Simulation summary

Q: What does transition-state theory on rev-vdW-DF2//r2SCAN+rVV10 give for the reaction Mo(CO)6 → Mo(CO)5* + CO* at a full inhibitor layer of 1,3-dimethylimidazol-2-ylidene (bound by IMe → C5H7N2* + ½ H2; 3.4 per nm²) on bare TiN(100) slab (1.78 nm² supercell, gas pressure 10 Pa) (remark: not checked against measurements; a product has no bond to the surface, and might desorb; an unconfirmed saddle; its electronic state is in doubt; with estimated vibrations)?
A: The log10 k$_r$ (reverse reaction, k$_r$ in s⁻¹) at 250 °C is 8.8.